Computed values

r2SCAN run on half-Heusler HfRhSb in F-43m, at 600 K finished: frequency below which heat is carried (50%) = 77 cm-1, frequency below which heat is carried (90%) = 148 cm-1
r2SCAN run on rhombohedral ordered In0.5Al0.5BO3 in No. 148, at 600 K finished: frequency below which heat is carried (50%) = 100 cm-1, frequency below which heat is carried (90%) = 340 cm-1
r2SCAN run on tetragonal ordered Hf0.5Zr0.5O2 in No. 109, at 300 K finished: frequency below which heat is carried (50%) = 143 cm-1, frequency below which heat is carried (90%) = 488 cm-1
r2SCAN run on monoclinic lanthanum pentaphosphide (LaP5) in No. 11, at 300 K finished: frequency below which heat is carried (50%) = 51 cm-1, frequency below which heat is carried (90%) = 148 cm-1
r2SCAN run on TmBi2O4Br in P4/mmm, at 300 K finished: frequency below which heat is carried (50%) = 58 cm-1, frequency below which heat is carried (90%) = 294 cm-1
r2SCAN run on monoclinic CuSrP2O7 in No. 14, at 600 K finished: frequency below which heat is carried (50%) = 54 cm-1, frequency below which heat is carried (90%) = 189 cm-1
r²SCAN+U run on rhombohedral U3MnRb2O11 in No. 167, at 300 K finished: frequency below which heat is carried (50%) = 49 cm-1, frequency below which heat is carried (90%) = 349 cm-1
r2SCAN run on Ba4PdO6 in R-3c, at 600 K finished: frequency below which heat is carried (50%) = 47 cm-1, frequency below which heat is carried (90%) = 183 cm-1